[r2SCAN] Bi1 In14 Sn1 (space group P4/mmm, #123): average In Bader charge = 0.03 e, average Sn Bader charge = -0.15 e, average Bi Bader charge = -0.26 e
[r2SCAN] Au1 In4 La1 (space group Cmcm, #63): average La Bader charge = 1.40 e, average Au Bader charge = -1.23 e, average In Bader charge = -0.04 e
[r2SCAN] LaRh2Ge2 (space group I4/mmm): average La Bader charge = 1.57 e, average Rh Bader charge = -0.64 e, average Ge Bader charge = -0.15 e
[r2SCAN] Na1 O6 Sr2 W1 (space group P21/c, #14): average Na Bader charge = 0.87 e, average Sr Bader charge = 1.64 e, average W Bader charge = 3.13 e, average O Bader charge = -1.21 e
[r2SCAN] Be4 K1 P3 (space group P4/mmm, #123): average K Bader charge = 0.80 e, average Be Bader charge = 1.62 e, average P Bader charge = -2.43 e
[r2SCAN] Ag5 Sb1 (space group P-62m, #189): average Ag Bader charge = 0.00 e, average Sb Bader charge = 0.02 e
[r²SCAN+rVV10] CsLaSiS4 (space group P21/m): average Cs Bader charge = 0.84 e, average La Bader charge = 1.96 e, average Si Bader charge = 2.70 e, average S Bader charge = -1.37 e
[r2SCAN] Cu1 S4 Ti1 Zr1 (space group Imma, #74): average Cu Bader charge = 0.61 e, average Zr Bader charge = 2.12 e, average Ti Bader charge = 1.76 e, average S Bader charge = -1.12 e